{"formula": "gas-phase dissociative electron attachment e⁻ + Ru(EtCp)Et(CO) → Ru(EtCp)Et⁻ + CO", "xc": "ωB97M-V//ωB97X-D3(BJ)", "remark": "not checked against measurements; far from the other functionals", "E_th (thermochemical, 0 K) [eV]": 1.62}
{"formula": "gas-phase dissociative ionization e⁻ + Si(nBu)F2 → Si(nBu)F⁺ + F + 2 e⁻", "xc": "r²SCAN-D4//ωB97X-D3(BJ)", "remark": "not checked against measurements", "E_th (thermochemical, 0 K) [eV]": 13.09}
{"formula": "gas-phase dissociative electron attachment e⁻ + AlCl(OiPr) → AlCl + OiPr⁻", "xc": "PBE0-D3(BJ)//ωB97X-D3(BJ)", "remark": "not checked against measurements", "E_th (thermochemical, 0 K) [eV]": 1.21}
{"formula": "gas-phase dissociative electron attachment e⁻ + Mo(MeCp)(CO)2(NO) → Mo(CO)2(NO)⁻ + MeCp", "xc": "B2GP-PLYP-D3(BJ)//ωB97X-D3(BJ)", "remark": "not checked against measurements", "E_th (thermochemical, 0 K) [eV]": 3.51}
{"formula": "TaClBr + Br⁻ channel of DEA to gaseous TaClBr2", "xc": "ωB97M-V//ωB97X-D3(BJ)", "remark": "not checked against measurements; a ground state's spin is unsure", "E_th (thermochemical, 0 K) [eV]": 0.82}
{"formula": "gas-phase dissociative ionization e⁻ + ZnCl(NEtMe) → Zn(NEtMe)⁺ + Cl + 2 e⁻", "xc": "B2GP-PLYP-D3(BJ)//ωB97X-D3(BJ)", "remark": "not checked against measurements", "E_th (thermochemical, 0 K) [eV]": 11.74}
{"formula": "the gas-phase dissociative ionization e⁻ + Al(vinyl)Cl2 → Al(vinyl)Cl + Cl⁺ + 2 e⁻", "xc": "CCSD(T)//ωB97X-D3(BJ)", "remark": "not checked against measurements", "E_th (thermochemical, 0 K) [eV]": 18.04}
{"formula": "electron-induced loss of a singly charged oxygen cation from gas-phase MoOF2 leaving neutral MoF2 and 2 free electrons", "xc": "r²SCAN-D4//ωB97X-D3(BJ)", "remark": "not checked against measurements", "E_th (thermochemical, 0 K) [eV]": 20.57}
{"formula": "gas-phase dissociative electron attachment e⁻ + MoCp2(OMe) → MoCp(OMe) + Cp⁻", "xc": "B2GP-PLYP-D3(BJ)//ωB97X-D3(BJ)", "remark": "not checked against measurements", "E_th (thermochemical, 0 K) [eV]": 1.55}
{"formula": "gas-phase dissociative electron attachment e⁻ + SnCl3(OPh) → SnCl3 + OPh⁻", "xc": "ωB97M-V//ωB97X-D3(BJ)", "remark": "not checked against measurements", "E_th (thermochemical, 0 K) [eV]": 0.13}
{"formula": "the gas-phase dissociative ionization e⁻ + HfF4(PMe3) → HfF3(PMe3)⁺ + F + 2 e⁻", "xc": "r²SCAN-D4//ωB97X-D3(BJ)", "remark": "not checked against measurements", "E_th (thermochemical, 0 K) [eV]": 12.21}
{"formula": "CrOF3 + F⁻ channel of DEA to gaseous CrOF4", "xc": "PBE0-D3(BJ)//ωB97X-D3(BJ)", "remark": "not checked against measurements; the double hybrid and the other functionals disagree", "E_th (thermochemical, 0 K) [eV]": -1.72}
{"formula": "the gas-phase dissociative electron attachment e⁻ + NbCl4(NHMe) → NbCl3(NHMe)⁻ + Cl", "xc": "PBE0-D3(BJ)//ωB97X-D3(BJ)", "remark": "not checked against measurements", "E_th (thermochemical, 0 K) [eV]": 1.37}
{"formula": "gas-phase dissociative electron attachment e⁻ + CuCl(SMe2) → Cu(SMe2) + Cl⁻", "xc": "r²SCAN-D4//ωB97X-D3(BJ)", "remark": "not checked against measurements", "E_th (thermochemical, 0 K) [eV]": 1.46}
{"formula": "gas-phase negative ion formation via e⁻ + CHClBr → CClBr⁻ + H", "xc": "CCSD(T)//ωB97X-D3(BJ)", "remark": "not checked against measurements", "E_th (thermochemical, 0 K) [eV]": 1.88}
{"formula": "electron-induced loss of a singly charged fluorine cation from gas-phase LaF2 leaving neutral LaF and 2 free electrons", "xc": "ωB97M-V//ωB97X-D3(BJ)", "remark": "not checked against measurements; spin-contaminated", "E_th (thermochemical, 0 K) [eV]": 24.01}
{"formula": "gas-phase dissociative ionization e⁻ + Et2S → CH3CH2S + C2H5⁺ + 2 e⁻", "case": "parent molecule: diethyl sulfide", "xc": "CCSD(T)//ωB97X-D3(BJ)", "remark": "not checked against measurements", "E_th (thermochemical, 0 K) [eV]": 11.14}
{"formula": "gas-phase dissociative electron attachment e⁻ + InMe2(vinyl) → InMe2 + C2H3⁻", "xc": "r²SCAN-D4//ωB97X-D3(BJ)", "remark": "not checked against measurements", "E_th (thermochemical, 0 K) [eV]": 2.30}
{"formula": "electron-induced loss of a singly charged hydrogen cation from gas-phase CH2 leaving neutral CH and 2 free electrons", "xc": "B2GP-PLYP-D3(BJ)//ωB97X-D3(BJ)", "remark": "not checked against measurements", "E_th (thermochemical, 0 K) [eV]": 17.90}
{"formula": "gas-phase dissociative electron attachment e⁻ + SiH2(iPr) → SiH2⁻ + iPr", "xc": "ωB97M-V//ωB97X-D3(BJ)", "remark": "not checked against measurements", "E_th (thermochemical, 0 K) [eV]": 1.33}
{"formula": "the gas-phase dissociative ionization e⁻ + NiPr → (CH3)2CN⁺ (rearranged) + H + 2 e⁻", "case": "parent molecule: isopropylnitrene", "xc": "r²SCAN-D4//ωB97X-D3(BJ)", "remark": "not checked against measurements", "E_th (thermochemical, 0 K) [eV]": 7.55}
{"formula": "gas-phase dissociative electron attachment e⁻ + SnMe2(OMe)2 → SnMe(OMe)2 + CH3⁻", "xc": "PBE0-D3(BJ)//ωB97X-D3(BJ)", "remark": "not checked against measurements", "E_th (thermochemical, 0 K) [eV]": 2.85}
{"formula": "gas-phase negative ion formation via e⁻ + SiFBrI2 → SiFI2⁻ + Br", "xc": "PBE0-D3(BJ)//ωB97X-D3(BJ)", "remark": "not checked against measurements", "E_th (thermochemical, 0 K) [eV]": 0.73}
{"formula": "electron-impact cracking of Hf(SH)3 gas to Hf(SH)2⁺ + SH + 2e⁻", "xc": "B2GP-PLYP-D3(BJ)//ωB97X-D3(BJ)", "remark": "not checked against measurements", "E_th (thermochemical, 0 K) [eV]": 10.94}